- SrCr2O4 (space group Pmmn, no. 59), temp. 600 K: r²SCAN+U median free path (heat carriers) 11 nm, median speed (heat carriers) 3.6 km/s, median lifetime (heat carriers) 3.2 ps
- Ge2OF4 (space group Cc, no. 9): r²SCAN and r²SCAN+rVV10 largest Pockels coefficient 6.69 pm/V, largest n3r 23.8 pm/V, largest n3r over the permittivity along the field 3.55 pm/V